compound; symmetry; functional; remark; lowest Γ-point phonon frequency excluding acoustic modes (imaginary reported as negative) [cm-1]
Ba2LaFeO6; Fm-3m; BLYP; not the ground state; -34.01